Computed values

| compound | space group | case | method | remark | result |
|---|---|---|---|---|---|
| cubic Ge | Fd-3m | Al substituting for Ge at an extrinsic stacking fault (ESF) on (111), charge state 0, with its electron or hole retained, as under heavy doping | PBEsol on rescaled r2SCAN geometries (VASP) | not checked against measurements | segregation energy (on the site nearest the fault plane, negative if bound) -0.022 eV |
| hexagonal Ru | P6_3/mmc | interstitial N atom at a coherent twin interface on the (10-12) plane | DFT (r2SCAN) | not checked against measurements | segregation energy (on the lowest site in the fault, negative if bound) -1.095 eV |
| cubic GaSb | F-43m | cadmium on a gallium site at an antiphase domain boundary lying on (110), net charge -1 e | PBEsol on rescaled r2SCAN geometries (VASP) | not checked against measurements | segregation energy (on the site nearest the fault plane, negative if bound) 0.210 eV; segregation energy (on the lowest site near the fault, negative if bound) -0.028 eV |
| TiN | Fm-3m | Si on Ti's site at the coherent twin boundary through the cations on (111) | RPBE on r2SCAN geometries | not checked against measurements; the reference site may not be converged | segregation energy (on the site nearest the fault plane, negative if bound) 1.553 eV; segregation energy (on the lowest site near the fault, negative if bound) -0.162 eV |
| hexagonal SiC | P6_3mc | one Al atom replacing one C atom at the (4,2)-type single Shockley SF on (0001), 6H, Zhdanov sequence towards the Si face, q = -1 | HSE06 on r2SCAN geometries | not checked against measurements | segregation energy (on the site nearest the fault plane, negative if bound, from the side of the polar fault on which the guest's energy is lower) -0.051 eV |
| Co/Si-terminated CoSi(100) with one Si atom in the outermost plane replaced by Al | - | - | BEEF-vdW on rescaled rev-vdW-DF2 geometries | the same calculation in rev-vdW-DF2 missed its lab check on pure metals | segregation energy (from the like site 4.4 Å deep, negative if this site is favored) 0.15 eV |
| Br_Rh substitutional defect 0.5 Å beneath the Si-terminated MnP-type RhSi(011) surface | - | axis convention b < a < c, Br relaxes away from the substitutional site | RPBE on rescaled rev-vdW-DF2 geometries | the same calculation in rev-vdW-DF2 missed its lab check on pure metals; metastable, as the impurity lies lower away from the site; reference state: a whole plane shifted sideways, so it may depend on the slab's size; reference state: metastable, as a structure with a displaced host atom lies lower | segregation energy (from the like site 3.3 Å deep, negative if this site is favored) -3.82 eV |
| cubic Nb | Im-3m | substitutional Pd solute on the Nb site at a coherent (112) twin boundary, after shear displacement parallel to the boundary plane, starting from the ideal structure | RPBE on r2SCAN geometries | not checked against measurements | segregation energy (on the site nearest the fault plane, negative if bound) -0.008 eV |
| cubic Rh | Fm-3m | selenium replacing rhodium at the intrinsic stacking fault on the (111) plane | PBEsol on r2SCAN geometries | not checked against measurements | segregation energy (on the site nearest the fault plane, negative if bound) -0.149 eV |
| Sb in place of one Si atom 3.1 Å below the Ni-terminated δ-Ni2Si(100) surface | - | axes b < a < c | rev-vdW-DF2 | this method missed its lab check on pure metals | segregation energy (from the like site 3.5 Å deep, negative if this site is favored) 0.03 eV |
| Cu | Fm-3m | Cd on Cu's site at the intrinsic stacking fault on (111) | DFT (r2SCAN) | not checked against measurements | segregation energy (on the site nearest the fault plane, negative if bound) -0.040 eV |
| cubic InAs | F-43m | substitutional Al solute on the In site at a coherent (111) twin boundary, twinned by rotation, not reflection, net charge 0 | HSE06 on r2SCAN geometries | not checked against measurements | segregation energy (on the site nearest the fault plane, negative if bound) 0.013 eV; segregation energy (on the lowest site near the fault, negative if bound) -0.005 eV |
| hexagonal InN | P6_3mc | O_N at the (10-10) IDB* inversion domain boundary, net charge +1 e | PBEsol on r2SCAN geometries | not checked against measurements | segregation energy (on the site nearest the fault plane, negative if bound) -0.156 eV |
| hexagonal Ti | P6_3/mmc | rhodium on the titanium sublattice at the γ_us configuration for (10-10) slip by 1/3[-12-10] | DFT (r2SCAN) | not checked against measurements; this method probably overstates the magnetism | segregation energy (on the site nearest the fault plane, negative if bound) -0.356 eV; segregation energy (on the lowest site near the fault, negative if bound) -0.564 eV |
| cubic InP | F-43m | silicon replacing phosphorus at the intrinsic stacking fault on the (111) plane, net charge -1 e | PBEsol on rescaled r2SCAN geometries (VASP) | not checked against measurements; uncertain by about 0.005 eV from the potential step across the fault | segregation energy (on the site nearest the fault plane, negative if bound, from the side of the polar fault on which the guest's energy is lower) 0.029 eV; segregation energy (on the lowest site near the fault, negative if bound, from the side of the polar fault on which the guest's energy is lower) 0.008 eV |
| Ir | Fm-3m | Re on Ir's site at the intrinsic stacking fault on (111) | RPBE on r2SCAN geometries | not checked against measurements | segregation energy (on the site nearest the fault plane, negative if bound) -0.172 eV |
| hexagonal GaN | P6_3mc | Li interstitial at the (11-20) prismatic stacking fault, fault vector 1/2[1-101], defect charge q = +1 | PBEsol on r2SCAN geometries | not checked against measurements | segregation energy (on the lowest site in the fault, negative if bound) -0.882 eV |
| cubic AlAs | F-43m | boron on an aluminum site at an antiphase domain boundary lying on (110), with an in-plane translation away from the ideal structure, q = 0 | DFT (r2SCAN) | not checked against measurements; the reference site may not be converged | segregation energy (on the site nearest the fault plane, negative if bound) -0.775 eV |
| cubic Si | Fd-3m | interstitial Ni atom at a coherent twin interface on the (111) plane, net charge 0 e | PBEsol on rescaled r2SCAN geometries (VASP) | not checked against measurements | segregation energy (on the lowest site in the fault, negative if bound) -0.381 eV |
| W | Im-3m | In on W's site at the top of the slip by 1/2[11-1] on (112) | DFT (r2SCAN) | not checked against measurements | segregation energy (on the site nearest the fault plane, negative if bound) -1.008 eV |
| AlN | P63mc | P on N's site at the inversion domain boundary of the type IDB* on (10-10), charge 0 | HSE06 on r2SCAN geometries | not checked against measurements | segregation energy (on the site nearest the fault plane, negative if bound) 0.126 eV; segregation energy (on the lowest site near the fault, negative if bound) -0.029 eV |
| cubic RuAl | Pm-3m | Cr substituting for Ru at the unstable stacking fault for [001] slip on the (110) plane | PBEsol on r2SCAN geometries | not checked against measurements; the straight path's top, though a path that relaxes sideways is lower | segregation energy (on the site nearest the fault plane, negative if bound) -0.072 eV; segregation energy (on the lowest site near the fault, negative if bound) -0.053 eV |
| single As_Si defect 2.7 Å beneath the Si-terminated IrSi(011) surface | - | lattice parameters b < a < c | r2SCAN+rVV10 on rescaled rev-vdW-DF2 geometries | the same calculation in rev-vdW-DF2 missed its lab check on pure metals; reference state: a whole plane shifted sideways, so it may depend on the slab's size | segregation energy (from the like site 4.5 Å deep, negative if this site is favored) 0.26 eV |
| cubic GaAs | F-43m | Mn substituting for Ga at an extrinsic stacking fault (ESF) on (111), net charge -1 e | HSE06 on r2SCAN geometries (VASP) | not checked against measurements; uncertain by about 0.005 eV from the potential step across the fault | segregation energy (on the site nearest the fault plane, negative if bound, from the side of the polar fault on which the guest's energy is lower) -0.004 eV; segregation energy (on the lowest site near the fault, negative if bound, from the side of the polar fault on which the guest's energy is lower) -0.020 eV |